DFT results

Task: estimate the DFT-PBEsol result for ZnGeN2 in R-3m, no. 166.
Answer: bulk modulus 215 GPa

Q: What does SevenNet-l3i5 (machine-learned potential) give for NiCoFeSi6 in Imm2, no. 44?
A: The bulk modulus is 180 GPa.